First-principles data

crystal  space group  functional  absorption cross section per particle volume (C_abs/V) for a small sphere immersed in water, 400 to 700 nm [μm²/μm³]  absorption cross section per particle volume (C_abs/V) for a small sphere immersed in water, 700 to 1350 nm [μm²/μm³]
Ti3AlO  Pm-3m, #221  r2SCAN meta-GGA  13  5.4
SrAgGa2  R-3m, #166  r2SCAN meta-GGA  21  8.1
BaCa  Pmma, #51  r2SCAN meta-GGA  46  9.6
Sc3AuAl3Si2  P-62m  r2SCAN meta-GGA  12  5.3
Au2ZrGa  I4/mmm, #139  r2SCAN meta-GGA  15  4.4
HfCoNi2  P4/mmm, #123  r2SCAN meta-GGA  8.0  2.7
CaZnGa4  Cmcm, #63  r2SCAN meta-GGA  9.5  2.6
PdPt2B  Cmcm  r2SCAN meta-GGA  16  4.4
Pd6PtCu5  Cmmm, #65  r2SCAN meta-GGA  19  3.8
Y2NiC4  Ibam, #72  r2SCAN meta-GGA  19  7.7
TiIrP  Pnma, #62  r2SCAN meta-GGA  11  2.9
Cu3Au12In  P4/mmm, #123  r2SCAN meta-GGA  27  1.2
La2Co2Te  P63/mmc, #194  r2SCAN meta-GGA  13  4.4
YRh2Zn3  Cmcm, #63  r2SCAN meta-GGA  21  5.5
RbB6  Pm-3m, #221  r2SCAN meta-GGA  6.9  40
Cu4AuZn4  I4/mmm, #139  r2SCAN meta-GGA  21  0.88